Calculated properties

rearranged hydroxylated h-La2O3(0001) (OH-terminated) + 6.7 adsorbed HCl/nm², 1.20 nm² cell by r2SCAN+rVV10 (remark: a rebuilt layer, which a real surface needn't reach) => number of broken back bonds in the cell 22
Cl-covered Ge(100) at 4.7 Cl atoms/nm², starting from the clean p(2×2) buckled-dimer surface, 1.28 nm² cell by r2SCAN+rVV10 => number of broken back bonds in the cell 0.0
F adsorbed at 4.0 nm⁻² on Ru(0001) bearing a 0.25 ML (2×2) adlayer of hcp-site O, 1.01 nm² cell by r2SCAN+rVV10 => number of broken back bonds in the cell 0.0
a rearranged form of amorphous Al2O3 with OH, after replacing 0.9 OH per nm² by F, 1.11 nm² cell by r2SCAN+rVV10 (remark: one patch of a glass that a learned potential made) => number of broken back bonds in the cell 0.0